First-principles data

At the HSE06 hybrid DFT level, Au on Al's site in wurtzite AlN in P63mc (charge +1, spin 3/2, about C3v symmetry, nucleus: Au with 4 N at 2.11 to 2.12 Å, part of the defect and with the most spin) (remark: transition-metal guests' couplings missed their lab check; the orbital term is left out, and may be large) shows a smallest-magnitude principal value of the ¹⁹⁷Au hyperfine tensor of -133 MHz, a middle-magnitude ¹⁹⁷Au hyperfine A-tensor eigenvalue of -133 MHz, a ¹⁹⁷Au principal hyperfine coupling constant of largest magnitude of -135 MHz and a ¹⁹⁷Au isotropic hyperfine constant, core-polarization contribution of -36.6 MHz.